1. amorphous Si₃N₄ with 4.3×10¹⁴ cm⁻² NH₂ and 4.3×10¹⁴ cm⁻² NH, reaction N-H* + Ru(EtCp)2 → N-Ru(EtCp)* + EtCpH (Ru(EtCp)2 = bis(ethylcyclopentadienyl)ruthenium) at a full inhibitor layer of hexafluoroacetylacetone (enol) (bound by Hhfac + NH2* → C5HO2F6* + NH3; 1.7 per nm²), less one molecule per cell,, 1.16 nm² periodic slab model: r²SCAN+rVV10 (remark: one patch of a glass that a learned potential made; the slab has a lower form) QTAIM charge of the reacting N atom at the transition state -1.60 e, QTAIM charge of the reacting H atom at the transition state 0.30 e, QTAIM charge of the reacting Ru atom at the transition state 0.78 e, QTAIM charge of the reacting C atom at the transition state -0.15 e
2. AlN(0001), with three F for every four top Al atoms, etch step *AlF2 + HCl(g) → *AlF2-Cl + H (on 1 N) (HCl splitting its H-Cl bond), 1.00 nm² cell: r²SCAN+rVV10 (remark: the polar slab has an unscreened field; the saddle covers only a later part of the step) Bader atomic charge of the reacting nitrogen atom in the transition-state structure -2.33 e, Bader atomic charge of the reacting aluminum atom in the transition-state structure 2.50 e, Bader atomic charge of the reacting chlorine atom in the transition-state structure -0.56 e, Bader atomic charge of the reacting hydrogen atom in the transition-state structure 0.40 e